Calculations on a near-interface Ga dangling bond with three N back-bonds at Al₂O₃/Al₀.₂₅Ga₀.₇₅N(0001) (0.9 Å into the Al0.25Ga0.75N from interface 1, the Ga face, (0001), of Al0.25Ga0.75N against Al2O3, total charge +1, reaction: Ga-H + H on an anion → bare Ga + H2) with HISS + transition-state theory with a kT/h prefactor (remark: one path at one site in one model; not checked against measurements) yield a common logarithm of the zero-point-corrected back-reaction rate in s⁻¹ at 125 °C of 9.5 and a common logarithm of the zero-point-corrected back-reaction rate in s⁻¹ at 400 °C of 11.1.

Calculations on oxygen vacancy near the a-HfO₂/a-InGaZn₄O₇ interface (6.7 Å into the amorphous InGaZn4O7 from interface 1, total charge +1, reaction: H in the O vacancy → the vacancy + H on a nearby anion) with HSE06 + transition-state theory with a kT/h prefactor (remark: one path at one site in one model; the products have a lower arrangement; not checked against measurements) yield a common logarithm of the zero-point-corrected back-reaction rate in s⁻¹ at 125 °C of 7.9 and a common logarithm of the zero-point-corrected back-reaction rate in s⁻¹ at 400 °C of 10.2.

With HSE06 + transition-state theory with a kT/h prefactor, we obtain for a regular O atom near the interface of amorphous Al2O3 on amorphous InGaZnO4 (1.2 Å into the amorphous Al2O3 from interface 1, total charge +1, reaction: O-H → H on another O, sought towards the channel's middle) (remark: one path at one site in one model; the products have a lower arrangement; not checked against measurements) a common logarithm of the zero-point-corrected back-reaction rate in s⁻¹ at 125 °C of 1.5 and a common logarithm of the zero-point-corrected back-reaction rate in s⁻¹ at 400 °C of 6.4.

Calculations on a Ga dangling bond (backed by two As and one O) near the interface of Al2O3 on cation-terminated In0.5Ga0.5As(001) (0.5 Å into the In0.5Ga0.5As from interface 2, the lower cation-terminated (001) face of In0.5Ga0.5As against Al2O3, total charge 0, reaction: Ga• + H2 → Ga-H + H) with LC-ωPBE + transition-state theory with a kT/h prefactor (remark: one path at one site in one model; the released atom ends up bonded, not free; not checked against measurements) yield a common logarithm of the zero-point-corrected back-reaction rate in s⁻¹ at 125 °C of 9.8 and a common logarithm of the zero-point-corrected back-reaction rate in s⁻¹ at 400 °C of 11.3.

Calculations on a Ge dangling bond back-bonded to three Si atoms near the SiO₂/relaxed Si₀.₇₅Ge₀.₂₅(001) interface (0.5 Å into the Si0.75Ge0.25 from interface 2, total charge 0, reaction: Ge• + H2 → Ge-H + H) with HISS + transition-state theory with a kT/h prefactor (remark: one path at one site in one model; the released atom ends up bonded, not free; the same calculation in HSE06 missed its lab check) yield a common logarithm of the zero-point-corrected back-reaction rate in s⁻¹ at 125 °C of -0.4 and a common logarithm of the zero-point-corrected back-reaction rate in s⁻¹ at 400 °C of 5.3.

Calculations on the •Si≡O3 defect near the SiO₂/Si(001) interface (3.1 Å into the amorphous SiO2 from interface 1, total charge 0, reaction: Si• + H2 → Si-H + H) with HISS + transition-state theory with a kT/h prefactor (remark: one path at one site in one model; the products have a lower arrangement; the same calculation in HSE06 missed its lab check) yield a common logarithm of the zero-point-corrected back-reaction rate in s⁻¹ at 125 °C of 10.0 and a common logarithm of the zero-point-corrected back-reaction rate in s⁻¹ at 400 °C of 11.4.

Calculations on vacant N site near the boundary between Al₂O₃ and GaN(0001) (0.9 Å into the GaN from interface 2, the N face, (000-1), of GaN against Al2O3, total charge +2, reaction: H in the N vacancy → the vacancy + H on a nearby anion) with HISS + transition-state theory with a kT/h prefactor (remark: one path at one site in one model; the products have a lower arrangement; not checked against measurements) yield a common logarithm of the zero-point-corrected back-reaction rate in s⁻¹ at 125 °C of 9.1 and a common logarithm of the zero-point-corrected back-reaction rate in s⁻¹ at 400 °C of 10.9.

With HSE06 + transition-state theory with a kT/h prefactor, we obtain for an N dangling bond (backed by two Si) near the interface of Si2N2O on Si(001) (0.9 Å into the amorphous Si2N2O from interface 1, total charge +1, reaction: N-H + H in a bond of the channel → bare N + H2) (remark: one path at one site in one model; the atom ends bonded to another, not bare; a route with other bond changes is lower; an end point may not be fully relaxed; more than one step, with one saddle converged; not checked against measurements) a common logarithm of the zero-point-corrected back-reaction rate in s⁻¹ at 125 °C of -0.7 and a common logarithm of the zero-point-corrected back-reaction rate in s⁻¹ at 400 °C of 5.1.

Calculations on Si dangling bond back-bonded to two N and one O near the Si₄O₅N₂/Si(001) interface (4.1 Å into the amorphous Si4O5N2 from interface 1, total charge 0, reaction: Si-H + HF → Si-F + H2) with RPBE + transition-state theory with a kT/h prefactor (remark: one path at one site in one model; an end point may not be fully relaxed; more than one step, with one saddle converged; the products have a lower arrangement; not checked against measurements) yield a common logarithm of the zero-point-corrected back-reaction rate in s⁻¹ at 125 °C of -9.0 and a common logarithm of the zero-point-corrected back-reaction rate in s⁻¹ at 400 °C of 0.2.

With LC-ωPBE + transition-state theory with a kT/h prefactor, we obtain for a near-interface Si dangling bond with two C and one N back-bonds at nitrided SiO₂ on 4H-SiC(11-20) (0.6 Å into the 4H-SiC from interface 1, total charge 0, reaction: Si• + HF → Si-F + H) (remark: one path at one site in one model; the products have a lower arrangement; not checked against measurements) a common logarithm of the zero-point-corrected back-reaction rate in s⁻¹ at 125 °C of -1.9 and a common logarithm of the zero-point-corrected back-reaction rate in s⁻¹ at 400 °C of 4.4.

Calculations on normal Hf-O bond near the interface of a-HfO₂ on a-Al₂O₃ (1.3 Å into the amorphous HfO2 from interface 1, total charge 0, reaction: Hf-O + H2 → Hf-H + H-O) with RPBE + transition-state theory with a kT/h prefactor (remark: one path at one site in one model; the bonds that change differ from those named; not checked against measurements) yield a common logarithm of the zero-point-corrected back-reaction rate in s⁻¹ at 125 °C of 5.7 and a common logarithm of the zero-point-corrected back-reaction rate in s⁻¹ at 400 °C of 8.9.

Calculations on an N dangling bond (backed by three Ga) near the interface of Si3N4 on the polar faces of GaN (0.9 Å into the GaN from interface 2, the N face, (000-1), of GaN against Si3N4, total charge 0, reaction: N• + H2 → N-H + H) with r2SCAN+rVV10 + transition-state theory with a kT/h prefactor (remark: one path at one site in one model; the released atom ends up bonded, not free; not checked against measurements) yield a common logarithm of the zero-point-corrected back-reaction rate in s⁻¹ at 125 °C of 1.0 and a common logarithm of the zero-point-corrected back-reaction rate in s⁻¹ at 400 °C of 6.1.